Simulation summary

Compound	Symmetry	Case	Functional	Remark	Result	measured
MgPtZnIn	F-43m	-	PET-OMAD-S (machine-learned potential)	-	lowest optical phonon frequency at Γ (imaginary shown as negative) 76.80 cm⁻¹	-
MgAg2SiS4	I-42m	-	SevenNet-l3i5 (machine-learned potential)	-	lowest optical phonon frequency at Γ (imaginary shown as negative) 47.65 cm⁻¹	-
La2NiCu	Amm2	keeping the La2PdCu lattice	MACE-MPA-0 (machine-learned potential)	-	lowest optical phonon frequency at Γ (imaginary shown as negative) 59.88 cm⁻¹	-
CuAl2-type Ta2Ni	I4/mcm	-	GGA-PBEsol	-	lowest optical phonon frequency at Γ (imaginary shown as negative) 76.44 cm⁻¹	-
WOBr3	C2/m	+2% uniaxial strain along [100], other dimensions held	rVV10	-	lowest optical phonon frequency at Γ (imaginary shown as negative) 30.12 cm⁻¹	-
Ag2HgSnS4	I-42m	-	MACE-MPA-0 (machine-learned potential)	-	lowest optical phonon frequency at Γ (imaginary shown as negative) 31.37 cm⁻¹	-
AsO2	Im-3m	-	r²SCAN+D3(BJ)	-	lowest optical phonon frequency at Γ (imaginary shown as negative) 118.4 cm⁻¹	-
ZrTiAg	I4mm	-	EAM (force field)	-	lowest optical phonon frequency at Γ (imaginary shown as negative) 110.4 cm⁻¹	-
Sn2Bi2STe4	R3m	keeping the Ge2Bi2STe4 lattice	rVV10	-	lowest optical phonon frequency at Γ (imaginary shown as negative) 27.81 cm⁻¹	-
Bi4TeSe5	Cm	-	r²SCAN+D3(BJ)	-	lowest optical phonon frequency at Γ (imaginary shown as negative) 38.69 cm⁻¹	-
Nb5Ta	C2/m	-	GGA-PBEsol	-	lowest optical phonon frequency at Γ (imaginary shown as negative) 107.7 cm⁻¹	-
Ir2CoNi	C2/m	+0.75% uniaxial strain along [100]	MACE-MPA-0 (machine-learned potential)	-	lowest optical phonon frequency at Γ (imaginary shown as negative) 100.6 cm⁻¹	-
Zn2CdGe3As6	C2	-	SevenNet-0 (machine-learned potential)	-	lowest optical phonon frequency at Γ (imaginary shown as negative) 49.91 cm⁻¹	-
InSiTe3	P-31m	-	LDA	-	lowest optical phonon frequency at Γ (imaginary shown as negative) 27.31 cm⁻¹	-
Mg4ZnS2Se3	Imm2	-0.75% biaxial strain in the (001) plane	r²SCAN	-	lowest optical phonon frequency at Γ (imaginary shown as negative) 50.72 cm⁻¹; average ε∞ 4.391; isotropically averaged refractive index n(λ → ∞) 2.095	-
Rb3LuBr6	R-3	-	GGA-PBEsol	-	lowest optical phonon frequency at Γ (imaginary shown as negative) 35.71 cm⁻¹; average ε∞ 2.799; isotropically averaged refractive index n(λ → ∞) 1.673; ne − no 0.017	-
Pb5SnTe6	P-3m1	-	GGA-PBEsol	-	lowest optical phonon frequency at Γ (imaginary shown as negative) 28.06 cm⁻¹; average lattice thermal conductivity at 300 K 1.709 W/m·K; 300 K lattice thermal conductivity (LTC) transverse to the c axis 1.613 W/m·K; lattice thermal conductivity in the c direction at 300 K 1.901 W/m·K; direction-averaged lattice contribution to the thermal conductivity at 300 K with every element isotopically pure 1.714 W/m·K	-
Ti4FeNi	P4/mmm	-	GGA-PBEsol	-	lowest optical phonon frequency at Γ (imaginary shown as negative) 103.5 cm⁻¹	-
InTeS	Cmcm	under an applied pressure of 3 GPa	GGA-PBEsol	doubtful: the k-mesh, or the interpolation on it, may be too coarse	lowest optical phonon frequency at Γ (imaginary shown as negative) -58.97 cm⁻¹	-
Li2TlGaSe4	I-4	-	GGA-PBEsol	-	lowest optical phonon frequency at Γ (imaginary shown as negative) 51.68 cm⁻¹; average ε∞ 7.094; isotropically averaged refractive index n(λ → ∞) 2.663	-
In2Al2P3As	R3m	(0001) biaxial strain, ε = +1.5%	PET-OMAD-S (machine-learned potential)	-	lowest optical phonon frequency at Γ (imaginary shown as negative) 38.79 cm⁻¹	-
aluminum tetraoxycarbide	Cmc2_1	(001) biaxial strain, ε = -0.5%	GGA-PBEsol	-	lowest optical phonon frequency at Γ (imaginary shown as negative) 149.5 cm⁻¹; average ε∞ 3.356; isotropically averaged refractive index n(λ → ∞) 1.832	unstrained Al4CO4 (orthorhombic): refractive index = 2.01 (at 589 nm, greatest principal value)
β1-Cu3Al	-	(111) biaxial strain, ε = -1%	HSE	-	lowest optical phonon frequency at Γ (imaginary shown as negative) 152.6 cm⁻¹	-
silver thiophosphate	P-43m	-	PET-MAD-S 1.6 (machine-learned potential)	-	lowest optical phonon frequency at Γ (imaginary shown as negative) 32.27 cm⁻¹	-